Calculated properties

At the HSE06 on r²SCAN+rVV10 geometries level, C-substituted o-ZrO2 (Pca2₁, polar) with C on 1.56% of anion sites and compensating vacancies on 1.56% of O sites (unclamped Zr32CO62 supercell, homogeneous polarization inversion that interconverts the polar and nonpolar layers) shows a theoretical band-gap energy (at the transition state) of 3.7 eV.
According to DD-RSH-CAM, a Pt interstitial defect in ordered Hf0.5Zr0.5O2 (space group P21, #4) (atomically ordered alloy) (remark: a further charge may be stable; a lower state may be missing; the guest may have taken a host atom's site; this method missed its lab check) has a lower end of the stable charge-state range of -4 e.
At the PBE0-D3(BJ)/SMD//B3LYP-D4 level, the aqueous H2O2 etch step on an oxidized Ge nitride surface (cluster GeF3-NH2, Ge-N bond broken, O-O bond kept) (associative pathway, 3 additional explicit waters, etchant concentration 1 mol/L) (remark: this method missed its lab check; the change with temperature is unreliable) shows a lg(k/s⁻¹) per bond from Eyring theory at 80 °C and c(etchant) = 1 mol/L of 0.8.
At the ωB97X-D3(BJ) level, the product complex of the gas-phase protolysis Ti(N(CH3)2)2Cl2 + N2H4 → Ti(N(CH3)2)(NH2NH)Cl2 + HN(CH3)2 (multiplicity: singlet) shows a d(Ti–N) for the bond broken by the reaction of 2.36 angstrom, a titanium-nitrogen bond order from Mayer analysis for the bond that the reaction breaks of 0.33, a d(H–N) for the bond broken by the reaction of 2.77 angstrom, a hydrogen-nitrogen bond order from Mayer analysis for the bond that the reaction breaks of 0.00, a Ti-N bond distance (bond that forms during the reaction) of 1.95 angstrom and a bond order (Mayer) of the Ti–N bond formed on going from reactants to products of 1.49.
At the G0W0@ωB97X-D3(BJ)//ωB97X-D3(BJ) level, gaseous SnCl3(NiPr2) (name: trichloro(diisopropylamido)tin) (remark: not checked against measurements) shows a vertical ionization energy from occupied level 2 (counted from the HOMO, degenerate levels as one) of 11.3 eV, a vertical ionization energy from occupied level 3 (counted from the HOMO, degenerate levels as one) of 11.8 eV, a vertical ionization energy from occupied level 4 (counted from the HOMO, degenerate levels as one) of 12.1 eV, a vertical ionization energy from occupied level 5 (counted from the HOMO, degenerate levels as one) of 12.2 eV, a vertical ionization energy from occupied level 6 (counted from the HOMO, degenerate levels as one) of 12.4 eV and a vertical ionization energy from occupied level 7 (counted from the HOMO, degenerate levels as one) of 12.5 eV.
At the r²SCAN level, a defect pair of a Ca atom occupying a La lattice site and a N atom occupying an O lattice site in rhombohedral LaAlO3 (in the q = +2 charge state) shows a q_Bader(O) averaged over 2 atoms 2.1 Å from the defect center of -1.03 e, a Bader partial charge q on one aluminum atom lying 2.6 Å from the defect center of 2.47 e, a Bader partial charge q on one oxygen atom lying 2.6 Å from the defect center of -1.57 e, a Bader partial charge q on one aluminum atom lying 2.8 Å from the defect center of 2.49 e, a Bader partial charge q on one oxygen atom lying 3.2 Å from the defect center of -1.57 e and a Bader partial charge q on one oxygen atom lying 3.3 Å from the defect center of -1.57 e.
According to LAK on r²SCAN geometries, an O atom (bonded to 2 Ga and 1 Zn; 2.85 Å from the defect) at an O vacancy holding two H (charge +2; as one H on metal and a hydroxyl; the missing O was bonded to 1 In and 2 Ga; nearest metals Ga at 1.9 Å, In at 1.9 Å, Ga at 3.1 Å, Ga at 3.2 Å and Ga at 3.6 Å) in amorphous InGaZnO_x (In/Ga/Zn molar ratio 2/3/1) (remark: such values missed their lab check; a learned potential made the glass; includes a lasting rearrangement of the glass) has a ¹⁷O quadrupolar coupling constant C_Q of 4.69 MHz.
According to LDA on r²SCAN+rVV10 geometries, a short-circuited TiC(111)/Hf0.5Zr0.5O2(001)/TiC(111) capacitor with a polar Pca2_1 film and Ti-terminated electrodes (t_FE = 8 cation layers, ordered cations, B1-TiC strained to the FE lattice, abrupt monodomain model, P vs. cubic fluorite) (remark: not checked against measurements; the film became distorted at an interface) has an out-of-plane electric field E_z inside the film (negative if antiparallel to P) of -2.2 MV/cm.
According to HSE06 ΔSCF on r²SCAN+rVV10 geometries, a surface O atom (bonded to 2 H and Hf; donating an H bond to O; 0.2 Å below the adsorbate-free surface's top heavy atom) beside intact adsorbed RuO4 on hydroxylated m-HfO2(-111) surface with terminal OH, bridging OH and H2O coverages of 2.3, 2.3 and 2.3 nm⁻² (at a coverage of 0.76/nm²) (remark: its lab check passed, but had no case like this; a bond of the surface opens) has an O 1s BE (vs. E_vac of the adsorbate-free surface, one-point calibration to experiment) of 538.35 eV and an O 1s relative binding energy (substrate line set to zero) of 3.63 eV.
According to optB88-vdW//rev-vdW-DF2, Al(C2H5)Cl2(ads) → Al(C2H5)Cl(ads) + Cl(ads) on Al-terminated NiAl(100) (remark: the same calculation in rev-vdW-DF2 missed its lab check) has a transition-state energy relative to the adsorbed reactant of 0.23 eV and an apparent activation energy relative to the gas-phase reactant of -2.47 eV.
At the r²SCAN level, an O atom (bonded to 3 In; 2.53 Å from the defect) at an O vacancy holding two H (charge 0; as two H on metals; the missing O was bonded to 3 In and 1 Ga; nearest metals In at 2.1 Å, Ga at 2.2 Å, In at 2.3 Å, In at 2.4 Å and In at 3.3 Å) in amorphous indium gallium oxide with an atomic In:Ga ratio of 3:1 (remark: such values missed their lab check; a learned potential made the glass) shows a ¹⁷O quadrupolar coupling constant C_Q of 5.99 MHz and a η (EFG) of 0.31.
At the optB88-vdW//rev-vdW-DF2 level, the reaction CH3CH(CH2)CH3* → CH3C(CH2)CH3* + H* on Al-terminated θ-CuAl2(001) precovered with 2.7 (Cp) per nm² (1.83 nm² surface supercell) (remark: not checked against measurements; the layer rearranges into a higher form than its reference, and a lower one may exist) shows a reaction energy with each species adsorbed separately of -0.08 eV.